Computed values

When the cell's unreacted O-H bonds (4, held in place) around the step O-H* + HfCp(NMe2)3 → O-Hf(C5H5)(NMe2)2* + HNMe2 on hydroxylated (101) face of α-cristobalite SiO2 with 4.9 OH nm⁻² present as single silanols (supercell cross-section 1.6 nm²) is calculated with PBEsol Born charges (remark: not checked against measurements; the product may have lower forms; rough, from few k-points), the summed infrared intensity of their stretches (after the step, field normal to the surface) is 14 km/mol.

When SiH3N(CH3)2* on Si-terminated CoSi2(111) precovered with 16.1 Si*/nm² (cell cross-section 1.12 nm^2) is calculated with optB88-vdW//rev-vdW-DF2 (remark: the same calculation in rev-vdW-DF2 missed its lab check on clean surfaces), the adsorption energy (negative if bound) is -0.82 eV and the change in adsorption energy from the clean surface (positive if weaker) is 0.22 eV.

When layered hexagonal ZnO (layers constrained to be planar) with 50% of the cations replaced by Mg atoms that fill adjacent basal planes one after another (no external stress, supercell composition Zn24Mg24O48) is calculated with LDA (remark: not checked against measurements), the lattice constant a is 3.424 Å and the lattice constant c is 4.235 Å.

We ran r²SCAN on an O atom (bonded to 3 In and 1 Zn; 3.19 Å from the defect) at interstitial H (charge -1; as a hydroxyl; nearest metals In at 2.7 Å, In at 2.8 Å, In at 2.8 Å, Ga at 2.8 Å and Ga at 2.9 Å) in amorphous InGaZnO4 of low density (4.75 g/cm³) (remark: such values missed their lab check; a learned potential made the glass; it may ionize in a larger cell; metals trap two of the electrons, and in HSE06 such forms are almost never as stable as charge +1; includes a lasting rearrangement of the glass) and found that its quadrupole coupling C_Q of ¹⁷O is 2.68 MHz and its field-gradient asymmetry η is 0.39.

When an O atom (neighbours Ga at 1.89 Å (which has 4 O), Ga at 1.90 Å (5 O), Ga at 1.99 Å (4 O); 3.97 Å from the defect) at an O vacancy holding one H (charge +1; as H on metal; the missing O was bonded to 2 Ga and 1 Zn; nearest metals Zn at 1.9 Å, Ga at 2.1 Å, Ga at 2.2 Å, Ga at 3.2 Å and Zn at 3.2 Å) in a-Ga-Zn-O (cation ratio Ga:Zn = 1:1) is calculated with LAK on r2SCAN geometries (remark: such values missed their lab check; a learned potential made the glass), the quadrupole coupling C_Q of ¹⁷O is 4.47 MHz and the field-gradient asymmetry η is 0.40.

We ran rev-vdW-DF2 on dissociation of adsorbed AlFI2 into AlI2* and F* on Al-terminated Al3Ti(110) and found that its Al-F distance in the transition state (breaking bond) is 3.13 Å, its magnitude of the transition state's imaginary frequency (rigid slab) is 114 cm-1, its net Bader charge on the adsorbate in the transition state is -1.60 e and its zero-point correction to the forward barrier is -0.02 eV.

When nitrogen trapped by the gold vacancy in AuAl2 (Fm-3m) (N in 4-fold Al coordination) is calculated with RPBE on rescaled r2SCAN geometries (remark: not checked against measurements), the binding energy of interstitial N to the vacancy (positive if they attract, without zero-point energy) is 2.03 eV and the binding energy of interstitial N to the vacancy (positive if they attract, with zero-point energy from r2SCAN) is 2.04 eV.

When a Ga atom (bonded to 4 O; 3.04 Å from the defect) at interstitial H (charge +1; as a hydroxyl; nearest metals In at 2.5 Å, In at 2.7 Å, Ga at 3.0 Å, In at 3.2 Å and In at 3.3 Å) in a-InGaZnO (In:Ga:Zn = 1:4:1) is calculated with HSE06 on r2SCAN geometries (remark: such values missed their lab check; a learned potential made the glass), the quadrupole coupling C_Q of ⁷¹Ga is -17.4 MHz.